cubic Laves phase Co2Ti was studied in HSEsol, where its density of states N(E) averaged over approximately E_F ± 0.4 eV equals 0.906 states/eV per atom.

Within r2SCAN+rVV10+SOC, a neutral Si vacancy (next to 4 Co, 2 Ni and 2 Si) in Co2Ni2GeSi3 in Pm (32-atom cell) is found to have a density of states N(E) averaged over approximately E_F ± 0.4 eV of 0.403 states/eV per atom.

CoTiAs in Pnma, no. 62 was studied in GGA-PBEsol, where its Debye temperature Θ_D from the average sound velocity equals 523.6 K.

Within r²SCAN, a P dopant on a Se site in Zn2MgSSe2 in I-4m2, no. 119 (1-in-10 replacement) is found to have a total spin moment per cell of 1 μ_B and a largest atomic spin magnetic moment of 0.394 μ_B.